Simulation summary

formula & system & theory & remark & segregation energy from an interstitial site in bulk Mo (negative if bound) (most stable site) [eV] \\
\hline
N at the [001] Σ13 (510) symmetric tilt grain boundary in bcc Mo & area per solute atom of 0.76 nm² & RPBE & the same calculation in r2SCAN missed its lab check & -1.79 \\
B at the Mo/SiO2 coincidence phase boundary, (110) plane of Mo against the O-terminated (0001) plane of α-quartz SiO2 & 1 solute per 1.19 nm², 17:6 surface unit cell match, twist angle 4.7°, SiO2 strain -0.9% and -4.3% & r2SCAN & not checked against measurements; an idealized interface, with no sites tried inside the SiO2; the partner has distorted & -1.91 \\